DFT results

1. La$_{2}$ZnTi$_{2}$O$_{8}$ in P-4m2, #115: r2SCAN meta-GGA rms displacement of O along c at 298 K 0.094 angstrom, 298 K rms displacement ⟨u_⊥c²⟩^(1/2) of oxygen atoms 0.085 angstrom
2. Y$_{6}$MnSn$_{2}$S$_{14}$ in P3, #143: r2SCAN meta-GGA rms displacement of Y along c at 298 K 0.100 angstrom, 298 K rms displacement ⟨u_⊥c²⟩^(1/2) of yttrium atoms 0.097 angstrom, rms displacement of Mn along c at 298 K 0.119 angstrom, 298 K rms displacement ⟨u_⊥c²⟩^(1/2) of manganese atoms 0.096 angstrom, rms displacement of Sn along c at 298 K 0.076 angstrom, 298 K rms displacement ⟨u_⊥c²⟩^(1/2) of tin atoms 0.101 angstrom
3. TaW$_{3}$ in Cmcm, #63: r2SCAN meta-GGA root-mean-square displacement of tantalum atoms along a at 298 K 0.048 angstrom, √⟨u_b²⟩ of Ta at 298 K 0.047 angstrom, rms displacement of Ta along c at 298 K 0.047 angstrom, root-mean-square displacement of tungsten atoms along a at 298 K 0.047 angstrom, √⟨u_b²⟩ of W at 298 K 0.047 angstrom, rms displacement of W along c at 298 K 0.047 angstrom
4. Na$_{4}$BiPu$_{3}$S$_{8}$ in R-3m, #166: r2SCAN meta-GGA rms displacement of S along c at 298 K 0.102 angstrom, 298 K rms displacement ⟨u_⊥c²⟩^(1/2) of sulfur atoms 0.098 angstrom
5. Gd$_{3}$MnGaS$_{7}$ in P6$_{3}$, #173: r2SCAN meta-GGA rms displacement of S along c at 298 K 0.089 angstrom, 298 K rms displacement ⟨u_⊥c²⟩^(1/2) of sulfur atoms 0.090 angstrom
6. BaNiF4 in Cmc21: r2SCAN+U root-mean-square displacement of fluorine atoms along a at 298 K 0.113 angstrom, √⟨u_b²⟩ of F at 298 K 0.130 angstrom, rms displacement of F along c at 298 K 0.117 angstrom
7. CaBi(BO3)2 in R-3: r2SCAN meta-GGA rms displacement of O along c at 298 K 0.118 angstrom, 298 K rms displacement ⟨u_⊥c²⟩^(1/2) of oxygen atoms 0.090 angstrom
8. Sr3Ge2P4 in P21/c: r2SCAN+rVV10 root-mean-square displacement of strontium atoms along a at 298 K 0.097 angstrom, √⟨u_b²⟩ of Sr at 298 K 0.096 angstrom, rms displacement of Sr along c at 298 K 0.097 angstrom, root-mean-square displacement of germanium atoms along a at 298 K 0.086 angstrom, √⟨u_b²⟩ of Ge at 298 K 0.082 angstrom, rms displacement of Ge along c at 298 K 0.082 angstrom
9. NaSr3RhO6 in R-3c: r2SCAN meta-GGA rms displacement of Na along c at 298 K 0.079 angstrom, 298 K rms displacement ⟨u_⊥c²⟩^(1/2) of sodium atoms 0.102 angstrom, rms displacement of Sr along c at 298 K 0.078 angstrom, 298 K rms displacement ⟨u_⊥c²⟩^(1/2) of strontium atoms 0.078 angstrom, rms displacement of Rh along c at 298 K 0.058 angstrom, 298 K rms displacement ⟨u_⊥c²⟩^(1/2) of rhodium atoms 0.059 angstrom
10. Mg$_{2}$Cr$_{3}$VS$_{8}$ in R-3m, #166: r2SCAN meta-GGA rms displacement of S along c at 298 K 0.087 angstrom, 298 K rms displacement ⟨u_⊥c²⟩^(1/2) of sulfur atoms 0.089 angstrom
11. ordered AgGa$_{0.5}$Al$_{0.5}$S$_{2}$ in I-4, #82: r2SCAN meta-GGA rms displacement of Ag along c at 298 K 0.176 angstrom, 298 K rms displacement ⟨u_⊥c²⟩^(1/2) of silver atoms 0.160 angstrom, rms displacement of Ga along c at 298 K 0.104 angstrom, 298 K rms displacement ⟨u_⊥c²⟩^(1/2) of gallium atoms 0.103 angstrom, rms displacement of Al along c at 298 K 0.102 angstrom, 298 K rms displacement ⟨u_⊥c²⟩^(1/2) of aluminum atoms 0.101 angstrom
12. K$_{3}$B$_{6}$O$_{10}$Cl in R3m, #160: r2SCAN meta-GGA rms displacement of Cl along c at 298 K 0.169 angstrom, 298 K rms displacement ⟨u_⊥c²⟩^(1/2) of chlorine atoms 0.154 angstrom
13. Mg3CrN4 in Pmn21: r2SCAN meta-GGA root-mean-square displacement of nitrogen atoms along a at 298 K 0.074 angstrom, √⟨u_b²⟩ of N at 298 K 0.075 angstrom, rms displacement of N along c at 298 K 0.081 angstrom
14. YRhGa in Pnma, #62: r2SCAN meta-GGA root-mean-square displacement of yttrium atoms along a at 298 K 0.093 angstrom, √⟨u_b²⟩ of Y at 298 K 0.096 angstrom, rms displacement of Y along c at 298 K 0.086 angstrom, root-mean-square displacement of rhodium atoms along a at 298 K 0.103 angstrom, √⟨u_b²⟩ of Rh at 298 K 0.092 angstrom, rms displacement of Rh along c at 298 K 0.090 angstrom
15. olivine-type Ca$_{2}$SiS$_{4}$: r2SCAN meta-GGA root-mean-square displacement of sulfur atoms along a at 298 K 0.114 angstrom, √⟨u_b²⟩ of S at 298 K 0.111 angstrom, rms displacement of S along c at 298 K 0.101 angstrom
16. Co$_{4}$MnS$_{8}$ in C2/m, #12: r2SCAN meta-GGA root-mean-square displacement of cobalt atoms along a at 298 K 0.095 angstrom, √⟨u_b²⟩ of Co at 298 K 0.071 angstrom, rms displacement of Co along c at 298 K 0.080 angstrom, root-mean-square displacement of manganese atoms along a at 298 K 0.082 angstrom, √⟨u_b²⟩ of Mn at 298 K 0.084 angstrom, rms displacement of Mn along c at 298 K 0.081 angstrom